Simulation summary

Formula; Space group; Functional; NN Mn–S separation [Å]; NN Rb–S separation [Å]
RbMn4S8; R-3m, #166; r2SCAN; 2.34; 3.40